Task: estimate the r²SCAN shifted to the HSE06 gap+SOC result for BiAgSBr2 (Cmcm, No. 63).
Answer: n∞ 2.87, electronic dielectric constant 8.23, index of refraction n for 589 nm light 3.30, Δn (long-wavelength limit) 0.154, 589 nm birefringence 0.316 and lowest photon energy with direct absorption coefficient α_dir ≥ 1 μm⁻¹ 1.30 eV

Task: estimate the r²SCAN+SOC result for CrMgB4 (P6/mmm, No. 191).
Answer: magnetic anisotropy constant K 0.20 MJ/m³ and E_MCA 0.067 meV per magnetic atom

Task: estimate the r²SCAN+SOC result for SnHfMg2N4 (P2/m, No. 10).
Answer: r²SCAN bandgap including SOC 2.14 eV

Q: What does r²SCAN+rVV10 give for C13H12N2O5 (P-1, No. 2)?
A: The average Bader volume per C atom is 9.1 Å³, the average Bader volume per H atom is 6.1 Å³, the average Bader volume per O atom is 16.0 Å³ and the average Bader volume per N atom is 8.3 Å³.

Q: What does r²SCAN give for Al2Co3W (P4/mmm, No. 123)?
A: The average volume per atom is 12 Å³/atom.

Task: estimate the r²SCAN+rVV10 result for HgIBr (Cmc21).
Answer: second-order elastic constant C44 7.8 GPa, second-order elastic constant C55 4.7 GPa and second-order elastic constant C66 8.6 GPa

Task: estimate the r²SCAN result for Ca2Pt3Sn5 (Cmc21).
Answer: theoretical band gap 0.0 eV

Task: estimate the r²SCAN result for Zn5Zr (P6/mmm, No. 191).
Answer: reflectance at 450 nm 43 %, reflectance at 550 nm 52 %, reflectance at 633 nm 54 % and reflectance at 650 nm 53 %

Task: estimate the r²SCAN+rVV10 result for Ba2ZnBi5 (I4mm).
Answer: Ba 5p electron count per atom (filled states) 6.0, centre of gravity of the occupied Ba 5p states with respect to the Fermi energy -13.82 eV, Zn 3d electron count per atom (filled states) 10, centre of gravity of the occupied Zn 3d states with respect to the Fermi energy -7.54 eV, Bi 6s electron count per atom (filled states) 1.9 and centre of gravity of the occupied Bi 6s states with respect to the Fermi energy -10.71 eV

Q: What does r²SCAN give for Ba2CdS2F2 (P-4m2)?
A: The mn* parallel to the (001) plane is 0.35 m₀ and the effective electron mass in the c direction is 0.65 m₀.

Q: What does r²SCAN give for Fe3Ta (Fm-3m, No. 225)?
A: The CIE 1976 lightness is 79, the CIELAB a* (+ red, − green) is 0.00, the yellowness (b*) is 5 and the chroma in the CIE L*a*b* colour space is 5.

Q: What does r²SCAN give for CuRu2Zr3 (P4/mmm, No. 123)?
A: The ε2^inter(0.5 eV) is 48, the ε2^inter(0.75 eV) is 36, the ε2^inter(1 eV) is 33, the ε2^inter(1.25 eV) is 33, the ε2^inter(1.5 eV) is 34 and the ε2^inter(2 eV) is 21.